Computed values

chd adsorbed on Mo(110) precovered with 2.3 (EtCp) per nm² (1.75 nm² cell, chd: 1,3-cyclohexadiene) was studied in RPBE//rev-vdW-DF2 (remark: the same calculation in rev-vdW-DF2 missed its lab check on clean surfaces; the clean surface's cell may differ in width), where its change in adsorption energy relative to the clean surface (positive = weaker binding) equals 2.33 eV.
a MoI4 adsorbate on Si-terminated Mo3Si(110) bearing 5.9 I atoms nm⁻² (1.35 nm² cell) was studied in r2SCAN+rVV10//rev-vdW-DF2 (remark: the same calculation in rev-vdW-DF2 missed its lab check on clean surfaces; it may split as it lands; it binds differently on the clean surface), where its change in adsorption energy relative to the clean surface (positive = weaker binding) equals 3.21 eV.
AlI3 adsorbed on the mixed aluminum/nickel-terminated (110) face of NiAl already covered with 8.5 CO species per square nanometer (0.94 nm² cell) was studied in rev-vdW-DF2 (remark: this method missed its lab check on clean surfaces; it may split as it lands; it binds differently on the clean surface), where its change in adsorption energy relative to the clean surface (positive = weaker binding) equals 1.53 eV.
adsorbed SiH3SiHSiH3 on the silicon-terminated (111) surface of CoSi2 already bearing 3.6 CO per square nanometer (1.12 nm² cell) was studied in optB88-vdW//rev-vdW-DF2 (remark: the same calculation in rev-vdW-DF2 missed its lab check on clean surfaces; an adsorbed state may be short-lived; a bond is so stretched that an adsorbate may be little more than its pieces), where its change in adsorption energy relative to the clean surface (positive = weaker binding) equals 0.48 eV.
H2 on Al/Sc-terminated Al3Sc(111) with 8.6 preadsorbed Cl atoms/nm² (1.16 nm² cell) was studied in r2SCAN+rVV10//rev-vdW-DF2 (remark: the same calculation in rev-vdW-DF2 missed its lab check on clean surfaces; it binds differently on the clean surface), where its change in adsorption energy relative to the clean surface (positive = weaker binding) equals 0.25 eV.
Within RPBE//rev-vdW-DF2, Al(CH3)2 adsorbed on Al-terminated γ-TiAl(110) precovered with 4.4 N(CH3)2 per nm² (1.37 nm² cell) (remark: the same calculation in rev-vdW-DF2 missed its lab check on clean surfaces; the layer rearranges into a higher form than its reference, and a lower one may exist; an adsorbed state may be short-lived) is found to have a change in adsorption energy relative to the clean surface (positive = weaker binding) of 0.99 eV.
Within RPBE//rev-vdW-DF2, adsorbed SiH4 on the silicon-terminated (10-12) surface of NbSi2 already bearing 7.8 CH3 per square nanometer (1.53 nm² cell) (remark: the same calculation in rev-vdW-DF2 missed its lab check on clean surfaces; the surface itself rearranges; the layer rearranges into a higher form than its reference, and a lower one may exist; an adsorbed state may be short-lived; may include a further rebuilding of the surface) is found to have a change in adsorption energy relative to the clean surface (positive = weaker binding) of 0.84 eV.
Within RPBE//rev-vdW-DF2, SiH3Cl adsorbed on Ru/Si-terminated CsCl-type RuSi(110) precovered with 6.2 CO per nm² (0.97 nm² cell) (remark: the same calculation in rev-vdW-DF2 missed its lab check on clean surfaces; it may split as it lands; an adsorbed state may be short-lived) is found to have a change in adsorption energy relative to the clean surface (positive = weaker binding) of 1.05 eV.
SiH3Cl on the Ni-terminated (100) surface of δ-Ni2Si (axes b < a < c) bearing 2.9 CH2CHCH2 species per nm² (1.05 nm² cell) was studied in rev-vdW-DF2 (remark: this method missed its lab check on clean surfaces; the layer rearranges into a higher form than its reference, and a lower one may exist; it may split as it lands), where its change in adsorption energy relative to the clean surface (positive = weaker binding) equals 0.73 eV.
Within r2SCAN+rVV10//rev-vdW-DF2, adsorbed TaI5 on the silicon-terminated (10-12) surface of TaSi2 already bearing 6.5 CH3 per square nanometer (1.53 nm² cell) (remark: the same calculation in rev-vdW-DF2 missed its lab check on clean surfaces; the surface itself rearranges; an adsorbed state may be short-lived; the clean surface was searched harder than the layer; it binds differently on the clean surface) is found to have a change in adsorption energy relative to the clean surface (positive = weaker binding) of 1.78 eV.
Si3H8 on Si-terminated MnP-type RhSi(011) (cell axes b < a < c) pre-covered with 7.6 Cl/nm² (1.58 nm² cell) was studied in optB88-vdW//rev-vdW-DF2 (remark: the same calculation in rev-vdW-DF2 missed its lab check on clean surfaces; an adsorbed state may be short-lived; it may split as it lands; it binds differently on the clean surface), where its change in adsorption energy relative to the clean surface (positive = weaker binding) equals 0.36 eV.
Within RPBE//rev-vdW-DF2, CH2 coadsorbed with EtCp on Ir(111) (EtCp preadsorbed at 1.9 nm⁻²) (1.61 nm² cell) (remark: the same calculation in rev-vdW-DF2 missed its lab check on clean surfaces; an adsorbed state may be short-lived; the clean surface's cell may differ in width) is found to have a change in adsorption energy relative to the clean surface (positive = weaker binding) of 0.03 eV.